{"formula": "orthorhombic HfO6Sr2Zr", "sg": "Pmna", "case": "neutral Zr-site vacancy, 40 atoms/cell", "xc": "DFT-PBEsol", "remark": "doubtful", "total spin moment m_s of the cell [μB]": 0.130, "largest single-site spin moment (m_max) [μB]": 0.060}
{"formula": "Co4HfZrSi4", "sg": "Cmmm", "xc": "revPBE", "formation enthalpy [eV atom⁻¹]": -0.74}